DFT results

Q³ α-cristobalite SiO2(101) surface (4.9 SiOH nm⁻²), band of the rock of CH3 bonded to C (mixed with the C-O stretch of O bonded to C and Hf; the 2nd highest in wavenumber of 5 such; 2 modes per cell) at the reacting site after the step O-H* + Hf(OiPr)4 → O-Hf(OiPr)3* + iPrOH, A_cell = 1.6 nm² by r2SCAN+rVV10 (remark: such values missed their lab check in r2SCAN+rVV10; the product may have lower forms) => harmonic wavenumber of the lowest mode in the band 1126 cm⁻¹, ω_harm (highest mode of the band) 1134 cm⁻¹